Computed values

## thermal ALD of Ru on Ru(101̄5) from Ru(N,N'-dimethylacetamidinate)2(CO)₂, followed by HCOOH, doses: 10 Pa for 2 s then 100 Pa for 10 s, with 5 s purges, Me-amd: N,N'-dimethylacetamidinate
a mean-field microkinetic model on r2SCAN+rVV10//rev-vdW-DF2 (worse than guessing on published processes) results
remark: this model missed its lab check; every site acts as a step edge in the model; the precursor already loosens a ligand as it lands; the model has no sink for the precursor's carbon, so any that stays limits growth; no growth of Ru, with solid C favoured; that may be false, as this functional puts deposition too far uphill; not yet steady
net growth per cycle (GPC) of Ru at 100 °C: 0.031 atoms/nm²

## thermal ALD of RuSi on Ru/Si-terminated CsCl-type RuSi(110) from Ru(chd)(CO)3, then SiH3Cl, doses: 10 Pa for 2 s then 100 Pa for 10 s, with 5 s purges, chd: 1,3-cyclohexadiene
a mean-field microkinetic model on RPBE//rev-vdW-DF2 (worse than guessing on published processes) results
remark: this model missed its lab check; growth from the precursor alone may be false; the model has no sink for the precursor's carbon, so any that stays limits growth; some by-products' volatility is assumed; saturation is unsure, as dense layers rebuild the surface; no growth of RuSi; that may be false, as this functional puts deposition too far uphill
net growth per cycle (GPC) of Ru at 400 °C: 0.00 atoms/nm²
net growth per cycle (GPC) of Si at 400 °C: 0.00 atoms/nm²